First-principles data

With DFT-PBEsol, we obtain for zinc blende GaN co-doped with 12.5% Sr and 12.5% Hf on the cation sites (zero pressure, one Ga₃₆Sr₆Hf₆N₄₈ SQS) (remark: not checked against measurements) a lattice parameter a of 4.673 Å. With DFT-r2SCAN, we obtain for Li/Ti co-substituted AlN in the layered hexagonal phase, kept flat, with cation-site fractions of 8.33% and 16.7%, respectively (zero pressure, one Al₃₆Ti₈Li₄N₄₈ SQS) (remark: not checked against measurements) a lattice parameter a of 3.345 Å and a unit-cell edge c of 4.137 Å. With DFT-PBEsol, we obtain for Mg/Ti co-substituted AlN in the layered hexagonal phase, kept flat, with cation-site fractions of 8.33% and 8.33%, respectively (epitaxially strained to the (0001) plane of the wurtzite phase at +2% biaxial strain, single Al₄₀Mg₄Ti₄N₄₈ SQS) (remark: not checked against measurements) a lattice parameter a of 3.219 Å and a unit-cell edge c of 4.311 Å. With r²SCAN+rVV10, we obtain for vacancy-compensated Ce-doped Zn₀.₆₇Mg₀.₃₃O in the layered hexagonal phase, kept flat, with 2.08% Ce and 2.08% vacancies per cation site (zero pressure, one Zn₃₀Mg₁₆CeO₄₈ SQS) (remark: not checked against measurements) a lattice parameter a of 3.443 Å and a unit-cell edge c of 4.336 Å. With r²SCAN+rVV10, we obtain for AlN, layered hexagonal, buckling suppressed by constraint, Fe dopant on 4.17% of cation sites (zero pressure, one Al₄₆Fe₂N₄₈ SQS) (remark: not checked against measurements) a lattice parameter a of 3.295 Å and a unit-cell edge c of 4.145 Å. With DFT-r2SCAN, we obtain for vacancy-compensated Ce-doped Zn₀.₆₇Mg₀.₃₃O in the layered hexagonal phase, kept flat, with 4.17% Ce and 4.17% vacancies per cation site (zero pressure, one Zn₂₈Mg₁₆Ce₂O₄₈ SQS) (remark: not checked against measurements) a lattice parameter a of 3.469 Å and a unit-cell edge c of 4.407 Å. With DFT (LDA), we obtain for Pca2₁ ZrO₂ with 6.25% Sn on the cation sites ((111) film, biaxial strain ε = +2%, one quasi-random cation arrangement in a Zr₃₀Sn₂O₆₄ cell) (remark: not checked against measurements) a lattice parameter a of 5.270 Å, a cell parameter b of 5.050 Å and a unit-cell edge c of 5.061 Å. Calculations on rock salt AlN with Be on 25% of the cation sites and Sn on 25% of the cation sites (stress-free, one quasi-random Al24Be12Sn12N48 cell) with DFT-r2SCAN (remark: not checked against measurements) yield a lattice parameter a of 4.224 Å. With r²SCAN+rVV10, we obtain for Zn/Sb co-substituted anatase TiO₂ with 2 Zn and 4 Sb on the Ti sublattice per 12 f.u. (lowest arrangement found, stress-free, space group Cc, the ideal anatase cell's axes a ≤ b) (remark: not checked against measurements) a lattice parameter a of 3.841 Å, a unit-cell edge length b of 3.850 Å, a cell parameter along the c axis of 9.780 Å and a V/f.u. of 36.16 Å³. With DFT (LDA), we obtain for magnesium and vanadium co-doped AlN, rocksalt phase, at 8.33% and 4.17% of the cation sites, respectively (zero pressure, one Al₄₂Mg₄V₂N₄₈ SQS) (remark: not checked against measurements) a lattice parameter a of 4.038 Å. With DFT-r2SCAN, we obtain for vanadium monocarbide (space group #225) a lattice parameter a of 4.145 Å. Experiment gives it a = 4.15 Å (NaCl type). Calculations on ZnO, layered hexagonal, buckling suppressed by constraint, Cd dopant on 8.33% of cation sites (epitaxially strained to the (0001) plane of the wurtzite phase at 0% biaxial strain, single Zn₄₄Cd₄O₄₈ SQS) with r²SCAN+rVV10 (remark: not checked against measurements) yield a lattice parameter a of 3.257 Å and a unit-cell edge c of 4.809 Å. Calculations on GaN, layered hexagonal, buckling suppressed by constraint, Gd dopant on 33.3% of cation sites (epitaxially strained to the (0001) plane of the wurtzite phase at +1% biaxial strain, single Ga₃₂Gd₁₆N₄₈ SQS) with r²SCAN+rVV10 (remark: not checked against measurements) yield a lattice parameter a of 3.438 Å and a unit-cell edge c of 5.197 Å. Calculations on a perovskite cell of 8 SrZrO₃ units with 1 of its zirconium atoms replaced by germanium (sp. gr. P1̄, zero applied stress, pseudo-cubic basis with c ≥ b ≥ a) with DFT-PBEsol (remark: not checked against measurements) yield a lattice parameter a of 4.053 Å, a unit-cell edge length b of 4.056 Å, a cell parameter along the c axis of 4.060 Å, a V/f.u. of 66.73 Å³, an average bond angle at anions shared by neighboring octahedra of 157.8 ° and a maximum angular distortion of the unit cell from 90° of 0.2 °. Calculations on held-flat layered hexagonal Zn₀.₆₇Mg₀.₃₃O with Se on the anion site at 2.08% occupancy (zero pressure, one Zn₃₂Mg₁₆O₄₇Se SQS) with DFT (LDA) (remark: not checked against measurements) yield a lattice parameter a of 3.415 Å and a unit-cell edge c of 4.357 Å. Calculations on layered hexagonal (held flat) GaN with Ca on 25% of the cation sites and Ge on 25% of the cation sites (stress-free, one quasi-random Ga24Ca12Ge12N48 cell) with DFT-PBEsol (remark: not checked against measurements) yield a lattice parameter a of 3.498 Å and a unit-cell edge c of 4.634 Å. Calculations on sodium and yttrium co-doped ZnO, rocksalt phase, at 8.33% and 8.33% of the cation sites, respectively (zero pressure, one Zn₄₀Na₄Y₄O₄₈ SQS) with DFT-PBEsol (remark: not checked against measurements) yield a lattice parameter a of 4.343 Å. With DFT-r2SCAN, we obtain for Mg/Si co-substituted AlN in the layered hexagonal phase, kept flat, with cation-site fractions of 8.33% and 8.33%, respectively (epitaxially strained to the (0001) plane of the wurtzite phase at -3% biaxial strain, single Al₄₀Mg₄Si₄N₄₈ SQS) (remark: not checked against measurements) a lattice parameter a of 3.019 Å and a unit-cell edge c of 4.742 Å. With DFT (LDA), we obtain for an anatase cell of 16 TiO₂ units with 4 of its Ti sites occupied by V and 1 left vacant (lowest-energy configuration found, zero stress, space group C2, axes of the ideal anatase cell with a ≤ b) (remark: not checked against measurements) a lattice parameter a of 3.731 Å, a unit-cell edge length b of 3.731 Å, a cell parameter along the c axis of 9.312 Å, a V/f.u. of 32.41 Å³ and a maximum angular distortion of the unit cell from 90° of 0.4 °. With r²SCAN+rVV10, we obtain for perovskite BaZrO3 with 1 Cd for Ba in 8 formula units (stress-free, space group Pm, pseudocubic axes a ≤ b ≤ c) (remark: not checked against measurements) a lattice parameter a of 4.170 Å, a unit-cell edge length b of 4.179 Å, a cell parameter along the c axis of 4.183 Å, a V/f.u. of 72.89 Å³, an average bond angle at anions shared by neighboring octahedra of 166.7 ° and a maximum angular distortion of the unit cell from 90° of 0.3 °. Calculations on sphalerite-type Al₀.₇₅Sc₀.₂₅N with As on 8.33% of the anion positions (zero pressure, one Al₃₆Sc₁₂N₄₄As₄ SQS) with DFT-r2SCAN (remark: not checked against measurements) yield a lattice parameter a of 4.585 Å. With DFT (LDA), we obtain for perovskite SrZrO3 with 1 Ga for Zr and 1 F for O in 8 formula units (lowest arrangement found, stress-free, space group P1, pseudocubic axes a ≤ b ≤ c) (remark: not checked against measurements) a lattice parameter a of 4.027 Å, a unit-cell edge length b of 4.030 Å, a cell parameter along the c axis of 4.049 Å, a V/f.u. of 65.70 Å³, an average bond angle at anions shared by neighboring octahedra of 155.2 ° and a maximum angular distortion of the unit cell from 90° of 0.4 °.